DFT results

crystal; case; method; remark; result
clean (2×2)-reconstructed GaN(000-1) with gallium adatoms; "reaction B(C2H5)3(g) → B(C2H5)2* + C2H5* (dissociative adsorption; B(C2H5)2 goes to the N rest atom and C2H5 to the Ga adatom) at an adatom and the nearest rest atom (bare Ga and bare N), lateral cell area of 1.05 nm²"; r2SCAN+rVV10; -; "difference in zero-point energy between the transition state and the adsorbed state -0.02 eV; ZPE correction to the apparent activation barrier, measured from the separated reactants -0.08 eV; ZPE correction to the adsorption energy of the unreacted adsorbed state -0.06 eV; ZPE contribution to the overall reaction energy, from the separated reactants to the product -0.01 eV"
AlN(10-10) with every surface Al capped by one NH2 and every surface N by one H; "reaction N-AlH2(NEtMe2)* + NH3 → N-AlH(NH2)(NEtMe2)* + H2 (co-reactant's ligand exchange; following N-H* + AlH3(NEtMe2) → N-AlH2(NEtMe2)* + H2; the grafted Al is bonded to one N and two NH2 of the surface), lateral cell size 0.93 nm²"; r2SCAN+rVV10; "a ligand had already left the adsorbed group, unlike in the equation; the reference surface relaxed to a lower form; the starting fragment isn't quite the equation's"; "ZPE(TS) − ZPE(adsorbed reactants) -0.05 eV; ZPE(TS) − ZPE(separated reactants) 0.06 eV; ZPE correction to the pre-reaction adsorption energy 0.11 eV; ΔZPVE from isolated reactants to isolated products -0.14 eV"
a-Si3N4 with coverages of 4.3 nm⁻² for F and 4.3 nm⁻² for NH; etch step (*N)2(*NH)SiF + HF(g) + H2O(g) → (*N)(*NH)SiF2 + *NH + H2O(g) (HF breaking the Si-N back bond (to *N), with H2O as the proton's relay), cleavage of the 1.80 Å bond of the Si initially coordinated by F at 1.59 Å and N at 1.69, 1.80 and 1.84 Å, cell area 1.16 nm²; r2SCAN+rVV10; "one patch of a glass that a learned potential made; one site of one small amorphous model; the surface is metastable, as it has a lower form"; "change in zero-point energy from the adsorbed reactant to the transition state -0.01 eV; change in zero-point energy from the separated reactants to the transition state 0.17 eV; ΔZPE for co-adsorption of both molecules prior to reaction 0.18 eV"
(0001) LaF3 surface; ligand transfer F* + Ga(CH3)3 → CH3* + GaF(CH3)2, which hands CH3 to a top La atom (originally bonded to 9 F), A = 1.33 nm² per surface cell; r2SCAN+rVV10; -; "ZPVE correction to the activation barrier from the adsorbed state -0.02 eV; zero-point vibrational energy correction to the TS energy, with separated reactants as the zero of energy 0.04 eV; ZPE correction to the adsorption energy before reaction 0.06 eV"